When Sc on Ga's site next to interstitial H in wurtzite GaN [P63mc] (charge -1, Cs symmetry) is calculated with PBEsol at r2SCAN's lattice, the mean distance from H to 2 Ga neighbours (for the defect's H) is 1.867 Å.